Calculated properties

(-111) face of monoclinic-phase ZrO2 hydroxylated to 2.3 terminal and 2.3 bridging OH nm⁻² with 2.3 coadsorbed H2O nm⁻², surface Zr atom (bonded to 6 O, and to N of the adsorbate; 1.9 Å below the adsorbate-free surface's top heavy atom) beside the adsorbed product of the step O-H* + Hf(NEtMe)4 → O-Hf(NEtMe)3* + HNEtMe, areal coverage of 0.75 per square nanometer by r2SCAN on r2SCAN+rVV10 geometries (remark: the product may have lower forms) → Bader charge of Zr (ground state) 2.65 e, Bader charge of Zr (with the core hole, counting its charge) 2.65 e
ordered Hf0.5Zr0.5O2 [Pc], complex formed by Ta replacing Hf and a missing O atom, polar orthorhombic phase, Hf and Zr in alternate (001) planes, charge +3, on the O site with 2 Hf at 2.13 to 2.25 Å and 2 Zr at 2.13 to 2.26 Å, atom: Zr with 6 O at 2.02 to 2.24 Å, 2.3 Å from the defect by r²SCAN → Bader charge of Zr (ground state) 2.63 e, change in the Bader charge of Zr (from the perfect crystal) -0.04 e
wolfram (W) [Pm-3n], vacancy-assisted Zr migration, W-site substitutional–vacancy pair, vacancy also on the W site by r²SCAN → Bader charge of Zr (at the transition state) 1.21 e, magnetic moment of Zr (at the transition state) 0 μB, relaxation volume (at the transition state) -0.9 Å³, shortest Zr-W distance (at the transition state) 2.57 Å